Computed values

Crystal  Case  Functional  Remark  Result
amorphous In-Ga-Zn oxide (In:Ga:Zn = 1:3:2)  Ga atom (bonded to 4 O; 3.61 Å from the defect) at an O vacancy holding one H (charge -1; as H on metal; the missing O was bonded to 1 In and 2 Ga; nearest metals Ga at 1.5 Å, Ga at 1.7 Å, In at 2.7 Å, Zn at 3.1 Å and In at 3.5 Å)  r²SCAN  such values missed their lab check; a learned potential made the glass; metals trap two of the electrons, and in HSE06 such forms are almost never as stable as charge +1  quadrupole coupling C_Q of ⁷¹Ga 17.0 MHz; field-gradient asymmetry η 0.38
amorphous InGaZnO4 (cooled at 3 K/ps)  Ga atom (bonded to 4 O at 1.84 to 1.87 Å), defect-free, quenched sample 3  r²SCAN  such values missed their lab check; a learned potential made the glass; the sign means little, as η is near 1  quadrupole coupling C_Q of ⁷¹Ga -14.6 MHz; field-gradient asymmetry η 0.90
amorphous InGaO_x (In/Ga = 1/1)  Ga atom (bonded to 4 O; 2.80 Å from the defect) at interstitial H (charge +1; as a hydroxyl; nearest metals In at 2.7 Å, Ga at 2.7 Å, In at 2.7 Å, Ga at 2.8 Å and In at 2.9 Å)  LAK on r2SCAN geometries  such values missed their lab check; a learned potential made the glass; includes a lasting rearrangement of the glass  quadrupole coupling C_Q of ⁷¹Ga 6.7 MHz
amorphous Ga2O3  Ga atom (bonded to 5 O at 1.81 to 2.15 Å), defect-free, quenched sample 3  r2SCAN with semicore states  such values missed their lab check; a learned potential made the glass  quadrupole coupling C_Q of ⁷¹Ga -26.0 MHz
a-InGaZnO (In:Ga:Zn = 2:1:1)  Ga atom (bonded to 5 O; to 4 O without the defect; 3.51 Å from the defect) at an O vacancy (charge 0; the missing O was bonded to 1 Ga and 2 Zn; nearest metals Ga at 1.6 Å, Zn at 1.6 Å, Zn at 2.8 Å, Zn at 3.0 Å and Zn at 3.3 Å)  r²SCAN  such values missed their lab check; a learned potential made the glass; the sign means little, as η is near 1  quadrupole coupling C_Q of ⁷¹Ga 12.4 MHz; field-gradient asymmetry η 0.97
a-InGaZnO (In:Ga:Zn = 4:1:1)  Ga atom (bonded to 4 O; 3.66 Å from the defect) at interstitial H (charge -1; as H on metal; nearest metals Zn at 1.7 Å, Ga at 1.7 Å, Zn at 2.3 Å, Zn at 2.7 Å and Ga at 3.1 Å)  LAK on r2SCAN geometries  such values missed their lab check; a learned potential made the glass; usually not the lowest form at this charge  quadrupole coupling C_Q of ⁷¹Ga -25.0 MHz
amorphous In-Ga-Zn oxide (In:Ga:Zn = 3:2:1)  Ga atom (bonded to 6 O at 1.94 to 2.06 Å), defect-free, quenched sample 2  LAK on r2SCAN geometries  such values missed their lab check; a learned potential made the glass  quadrupole coupling C_Q of ⁷¹Ga 7.1 MHz
amorphous In-Ga oxide (In:Ga = 1:2)  Ga atom (bonded to 4 O; 3.27 Å from the defect) at an O vacancy (charge 0; the missing O was bonded to 4 In; nearest metals In at 1.9 Å, In at 2.1 Å, In at 2.2 Å, Ga at 3.3 Å and In at 3.6 Å)  LAK on r2SCAN geometries  such values missed their lab check; a learned potential made the glass  quadrupole coupling C_Q of ⁷¹Ga 5.0 MHz